DD-PBE0 on HSE06 geometries run on bixbyite In2O3 [#206], (N_O + Ge_In) complex, charge +3, spin 1/2, on the In site with 6 O at a mean 2.19 Å, about C1 symmetry, nucleus: In with 6 O at 2.11 to 2.30 Å, 3.21 Å from the atom with the most spin (remark: the isotropic part lacks core polarization) finished: ¹¹⁵In isotropic hyperfine constant = 65.5 MHz, anisotropic ¹¹⁵In hyperfine interaction constant b (A∥ = a + 2b) = 7.18 MHz